Calculated properties

melt-quenched amorphous GaGeSe (atomic ratio Ga:Ge:Se = 15:37:48) / hybrid DFT (HSE06) (remark: a learned potential made the glass) / calculated gap without tail states: 1.92 eV
melt-quenched amorphous GeAsSeS (atomic ratio Ge:As:Se:S = 6:17:64.7:12.3) / r2SCAN+D3 (remark: a learned potential made the glass) / calculated gap without tail states: 1.81 eV
melt-quenched amorphous GeSiTeSe (atomic ratio Ge:Si:Te:Se = 31:5:7.7:56.3) / hybrid DFT (HSE06) (remark: a learned potential made the glass) / calculated gap without tail states: 2.09 eV
melt-quenched amorphous GeSe (atomic ratio Ge:Se = 21:79) / hybrid DFT (HSE06) (remark: a learned potential made the glass) / calculated gap without tail states: 2.39 eV
amorphous Ge40Sb10Si7Se43 / hybrid DFT (HSE06) (remark: a learned potential made the glass) / calculated gap without tail states: 1.69 eV
amorphous Ge19Si7Se74 / hybrid DFT (HSE06) (remark: a learned potential made the glass) / calculated gap without tail states: 2.48 eV
melt-quenched amorphous SiAsS (atomic ratio Si:As:S = 13:8:79) / hybrid DFT (HSE06) (remark: a learned potential made the glass) / calculated gap without tail states: 3.37 eV
melt-quenched amorphous GaGeSbTeSe (atomic ratio Ga:Ge:Sb:Te:Se = 8:24:10:13.3:44.7) / hybrid DFT (HSE06) (remark: a learned potential made the glass) / calculated gap without tail states: 1.82 eV
amorphous Si20Te80 / hybrid DFT (HSE06) (remark: a learned potential made the glass) / calculated gap without tail states: 1.50 eV
melt-quenched amorphous AsSbTe (atomic ratio As:Sb:Te = 46:12:42) / hybrid DFT (HSE06) (remark: a learned potential made the glass) / calculated gap without tail states: 1.34 eV
melt-quenched amorphous GeSiTeSe (atomic ratio Ge:Si:Te:Se = 31:20:16.2:32.8) / hybrid DFT (HSE06) (remark: a learned potential made the glass) / calculated gap without tail states: 1.71 eV
amorphous Ge17Si15As10Te58 / hybrid DFT (HSE06) (remark: a learned potential made the glass) / calculated gap without tail states: 1.48 eV
melt-quenched amorphous GeSiSeS (atomic ratio Ge:Si:Se:S = 13.5:20:47.2:19.3) / r2SCAN+D3 (remark: a learned potential made the glass) / calculated gap without tail states: 2.13 eV
amorphous Ge34Te66 / hybrid DFT (HSE06) (remark: a learned potential made the glass) / calculated gap without tail states: 1.21 eV
melt-quenched amorphous GeS (atomic ratio Ge:S = 33:67) / hybrid DFT (HSE06) (remark: a learned potential made the glass) / calculated gap without tail states: 2.94 eV
melt-quenched amorphous GeAsSbTeSe (atomic ratio Ge:As:Sb:Te:Se = 11.5:24:23:11.2:30.3) / hybrid DFT (HSE06) (remark: a learned potential made the glass) / calculated gap without tail states: 1.63 eV
melt-quenched amorphous AsSbTe (atomic ratio As:Sb:Te = 41:18:41) / r2SCAN+D3 (remark: a learned potential made the glass) / calculated gap without tail states: 1.01 eV
melt-quenched amorphous GeAsSbTeS (atomic ratio Ge:As:Sb:Te:S = 11.5:24:23:26.1:15.4) / hybrid DFT (HSE06) (remark: a learned potential made the glass) / calculated gap without tail states: 1.46 eV
melt-quenched amorphous GaGeSbSe (atomic ratio Ga:Ge:Sb:Se = 12:11.5:24:52.5) / hybrid DFT (HSE06) (remark: a learned potential made the glass) / calculated gap without tail states: 1.88 eV
melt-quenched amorphous GeAsTeSe (atomic ratio Ge:As:Te:Se = 14:27:48.4:10.6) / r2SCAN+D3 (remark: a learned potential made the glass) / calculated gap without tail states: 1.04 eV
melt-quenched amorphous AsSbSe (atomic ratio As:Sb:Se = 39:20:41) / hybrid DFT (HSE06) (remark: a learned potential made the glass) / calculated gap without tail states: 1.80 eV
melt-quenched amorphous GeAsTeSe (atomic ratio Ge:As:Te:Se = 12:28:45.6:14.4) / r2SCAN+D3 (remark: a learned potential made the glass) / calculated gap without tail states: 1.18 eV
melt-quenched amorphous GaGeSe (atomic ratio Ga:Ge:Se = 12:40:48) / hybrid DFT (HSE06) (remark: a learned potential made the glass) / calculated gap without tail states: 1.85 eV
amorphous Ge39Se61 / hybrid DFT (HSE06) (remark: a learned potential made the glass) / calculated gap without tail states: 2.04 eV